Computed values

crystal, symmetry, case, method, remark, result
Hf₃N₄, C2/m, "(001) surface, d_slab = 10.8 Å", HSEsol, -, ionization energy 5.93 eV
TaN, P6̄2m, "Pd on the Ta site (3-fold site), site fraction 1/18", rVV10, -, N(E) within ~0.4 eV of E_F 0.216 states/eV per atom
In3GaAl3N7, Cm, "neutral N interstitial, 42-atom cell", MS0, -, net μ_spin per cell 1 μ_B; largest on-site spin moment 0.302 μ_B
CrFCl₂, Immm, "S on the Cl site, site fraction 1/16", r²SCAN, -, net μ_spin per cell 1 μ_B; largest on-site spin moment 2.525 μ_B
ordered Ba₀.₅Sr₁.₅IrO₄, Amm2, -, SevenNet-l3i5 (machine-learned potential), -, largest normal-mode wavenumber at the simulation cell's Brillouin-zone center 662.2 cm-1
CsCl-type CoSi, Pm-3m, "Ti substituting for Co, 25% Ti", r²SCAN, -, a-axis lattice constant 2.840 Å; average distance from the dopant site to its 8 nearest neighbors 2.459 Å; volume change per atom 8.609 %
Ag₅Al₃, R3m, "(112̄0) surface, d_slab = 7.3 Å", r²SCAN, -, work function Φ 4.27 eV
Y₅IrZn₄, P4/mmm, "(110) surface, d_slab = 7.4 Å", LDA, doubtful: it includes the strain energy of another functional's geometry, surface energy σ 1.48 J/m²
Ti₆PdBi, Pm3̄, -, HSE, -, N(E) within ~0.4 eV of E_F 0.681 states/eV per atom
IrO₂, P4₂/mnm, "Mn on the Ir site, site fraction 1/8", LDA, -, N(E) within ~0.4 eV of E_F 0.490 states/eV per atom; degree of spin polarisation around E_F -1.80 %; net μ_spin per cell 1.9 μ_B; largest on-site spin moment 2.154 μ_B
wolframite InTaO₄, P2/c, "Ni on the Ta site, site fraction 1/4", optB88-vdW, -, net μ_spin per cell 1 μ_B; largest on-site spin moment 0.358 μ_B
La₃Mn₂Sb₃O₁₄, R3̄m, -, r²SCAN, -, largest on-site spin moment 4.533 μ_B
Fe₂Pt₃, Fdd2, -, BLYP, -, magnetization M 1.41 μB/atom
Ag6TeO6, R-3, -, HSE, -, calculated bandgap energy 1.19 eV
Hf₅CuSb₃, P6₃/mcm, -, GGA-PBEsol, -, N(E) within ~0.4 eV of E_F 0.547 states/eV per atom
HfNbPtS₆, P3m1, -, mBEEF, -, N(E) within ~0.4 eV of E_F 0.231 states/eV per atom